MgSeO3 (Pnma) by r2SCAN+rVV10 => formation energy -1.81 eV/atom [experiment: MgSeO3 (amorphous): formation enthalpy -892.22 kJ/mol (298 K)]